{"formula": "gaseous SiCl3(NH3)", "case": "name: amminetrichlorosilicon", "xc": "ωB97X-D3(BJ)", "largest chlorine–silicon–nitrogen bond angle [degrees]": 163}
{"formula": "gaseous SiCl3(NMe2)", "case": "name: trichloro(dimethylamino)silane", "xc": "ωB97X-D3(BJ)", "largest chlorine–silicon–nitrogen bond angle [degrees]": 114}